First-principles data

[PBEsol] Zr2TiN (space group P63/mmc): energy of formation = -0.90 eV/atom
[r²SCAN] InAl3As3P (space group P3m1, #156): energy of formation = -0.56 eV/atom
[PBEsol] potassium hexachlorotitanate (K2TiCl6) (space group P-3m1, #164): energy of formation = -1.85 eV/atom; vs measured: K2TiCl6 (Fm-3m): formation enthalpy = -1747 kJ/mol
[HSE06] Ta2NbTiN4 (space group Pmm2, #25): energy of formation = -1.32 eV/atom
[PBEsol] Sc6Sn2N (space group Fm-3m, #225): energy of formation = -0.92 eV/atom
[LDA] PdAu2AgIn (space group P3m1) (remark: doubtful: it includes the strain energy of another functional's geometry): energy of formation = -0.09 eV/atom
[HSE06] MgInNO (space group Pmc21, #26): energy of formation = -1.13 eV/atom
[HSE06] Al7N2P5 (space group R3m, #160) (remark: doubtful: it includes the strain energy of another functional's geometry): energy of formation = -0.66 eV/atom